A neutral Si vacancy (site 4 of 7) in Ge3Si7C2 (Cm) (36-atom cell, from the pure elements) was studied in PBEsol, where its E<sub>form</sub> equals 2.64 eV.

Within r2SCAN, a neutral vacancy on the aluminum sublattice in Sr<sub>2</sub>PtAl (#160) (28-atom cell, chemical potentials of the pure elements) is found to have an E<sub>form</sub> of 1.10 eV.

Within r2SCAN, a neutral missing rubidium atom in rhombohedral RbK2Cu3As2 (R-3m, no. 166) (32-atom cell, from the pure elements) is found to have an E<sub>form</sub> of 1.83 eV.

Within r²SCAN+SOC, neutral nitrogen on the carbon site (next to 3 Ti and 3 W) in Ti<sub>4</sub>WC<sub>4</sub>N (#166) (40-atom cell, chemical potentials of the pure elements) (remark: doubtful: it includes the strain energy of another functional's geometry) is found to have an E<sub>form</sub> of -1.35 eV.

A neutral vacancy on the indium sublattice (site 2 of 3) in In<sub>3</sub>PAs<sub>2</sub> (#4) (24-atom cell, chemical potentials of the pure elements) was studied in OFR2 (remark: doubtful: it includes the strain energy of another functional's geometry), where its E<sub>form</sub> equals 3.97 eV.

A neutral vacancy on the aluminum sublattice in Ta<sub>2</sub>Ir<sub>2</sub>AlSb (#43) (24-atom cell, chemical potentials of the pure elements) was studied in optB88-vdW (remark: doubtful: it includes the strain energy of another functional's geometry), where its E<sub>form</sub> equals 4.84 eV.

Within r2SCAN, a neutral Ga vacancy (site 1 of 3) in GaAlAs2 (P3m1) (48-atom cell, from the pure elements) (remark: doubtful) is found to have an E<sub>form</sub> of 3.69 eV.

A neutral vacancy on the oxygen sublattice (site 3 of 4) in KIO<sub>3</sub> (potassium iodate) (#146) (40-atom cell, chemical potentials of the pure elements) was studied in WC (remark: doubtful: it includes the strain energy of another functional's geometry), where its E<sub>form</sub> equals 0.94 eV.

A neutral vacancy on the arsenic sublattice (next to 2 Al and 2 Ga) in Ga<sub>5</sub>AlN<sub>4</sub>As<sub>2</sub> (#8) (36-atom cell, chemical potentials of the pure elements) was studied in optB88-vdW (remark: doubtful: it includes the strain energy of another functional's geometry), where its E<sub>form</sub> equals -0.54 eV.

Within optB88-vdW, a neutral zinc self-interstitial in BaSrZn<sub>2</sub>SiSn (#156) (24-atom cell, chemical potentials of the pure elements) (remark: doubtful: it includes the strain energy of another functional's geometry) is found to have an E<sub>form</sub> of 0.67 eV.

Within MACE-MPA-0 (machine-learned potential), a neutral oxygen interstitial defect in ordered BaMg<sub>1.5</sub>Zn<sub>0.5</sub> (#166) (24-atom cell, chemical potentials of the pure elements) is found to have an E<sub>form</sub> of -4.72 eV.

A neutral vacancy on the fluorine sublattice (site 1 of 2) in RbH<sub>4</sub>VO<sub>2</sub>F<sub>4</sub> (#15) (24-atom cell, chemical potentials of the pure elements) was studied in MS-PBEl (remark: doubtful: it includes the strain energy of another functional's geometry), where its E<sub>form</sub> equals 4.96 eV.

A neutral Au-on-Sc antisite in ScAu4Zn2Al (R-3m) (32-atom cell, from the pure elements) was studied in r2SCAN, where its E<sub>form</sub> equals 2.17 eV.

A neutral selenium self-interstitial in LiHSe (lithium hydroselenide) (#9) (72-atom cell, chemical potentials of the pure elements) was studied in HSE06, where its E<sub>form</sub> equals 0.93 eV.

A neutral vacancy on the magnesium sublattice (next to 10 Mg and 2 Zr) in Mg<sub>14</sub>ZrNi (#187) (32-atom cell, chemical potentials of the pure elements) was studied in PBEsol, where its E<sub>form</sub> equals 1.29 eV.

A neutral vacancy on the indium sublattice in BaAg<sub>2</sub>InSe<sub>4</sub> (#121) (32-atom cell, chemical potentials of the pure elements) was studied in HSE06 (remark: doubtful: it includes the strain energy of another functional's geometry), where its E<sub>form</sub> equals 4.69 eV.